Computed values

Crystal  Space group  Case  Theory  Remark  Result  experiment
ClI₃K₄Na₄O₂  Amm2  -  DFT-LDA  doubtful: it includes the strain energy of another functional's geometry  heat of formation -1.52 eV per atom  -
ClSe₈  C2  far pair  GGA-PBE  -  minimum distance between the two chlorine atoms 4.746 Å  -
GaInN₁₂Sc₁₀  C2/m  -  PET-OMAD-S (machine-learned potential)  -  shear modulus (VRH average) 137.4 GPa; VRH Young's modulus 334.1 GPa; highest Γ-point phonon frequency of the simulation cell 654.9 cm⁻¹; Sc₅InN₆–Sc₅GaN₆ mixing energy (P2/m endmembers as reference) 2.997 meV atom⁻¹  -
cobalt  -  thin film exposing the (101̄0) face, about 11 Å thick  GGA-PBEsol  -  magnetic moment per atom 1.68 μB/atom  -
GaAlO3  R32  Ge substituting for Ga, 25% Ge  GGA-PBEsol  -  lattice parameter a 4.936 Å; cell parameter along the c axis 13.31 Å; average distance from the dopant site to its 6 nearest neighbors 2.084 Å; volume change per atom 2.363 %  -
silica  C2  neutral V_Si center (site 1 of 2), 36-atom cell  GGA-PBE  -  calculated width of the largest electronic gap close to EF 3.368 eV; calculated occupied-unoccupied gap 0.564 eV  undoped SiO2 (phase not stated): band gap 9.0 eV (indirect)
(010)-oriented monoclinic bismuth oxide surface  -  8.1 Å film  GGA-PBEsol  -  calculated minimum direct band gap 2.597 eV  bulk Bi2O3 (β, tetragonal, P-421c): band gap 2.58 eV
AsIn₄PSb₂  R3m  under -0.5% of biaxial strain in the (0001) plane  GGA-PBE  -  density of states N(E) averaged over approximately EF ± 0.4 eV 0.075 states/eV per atom  -